DFT results

r²SCAN+rVV10 predicts that tetragonal (P42/nmc) HfO2 (clamped to the polar phase's (001) plane at -3% biaxial strain, in its own lowest orientation) (remark: not checked against measurements) has an orientationally averaged ε∞ of 4.77. r²SCAN+rVV10 gives In single atom + V_Te(top) in free-standing 1H-MoTe2 monolayer (where it lands from above, in a periodic sheet of 62 atoms) a HOMO level, with the atom-side vacuum level as zero of -5.04 eV and an E_LUMO − E_vac (atom side) of -4.18 eV. r²SCAN-D4//ωB97X-D3(BJ) gives gas-phase IrI⁺ production via e⁻ + IrI(CO) → IrI⁺ + CO + 2e⁻ (remark: not checked against measurements; a ground state's spin is unsure) a thermochemical threshold Eth(0 K) of 11.29 eV. one-shot HSE06 on r²SCAN+rVV10 orbitals and geometries gives a polar o-phase (Pca21) ZrO2 (001) film with 7 layers of metal ions and vacuum on both sides (polar axis c, bare, faces named by its polarization as cut) (remark: not checked against measurements) an E_rel of the parent crystal (reference: bulk monoclinic P21/c) of 62.4 meV per cation.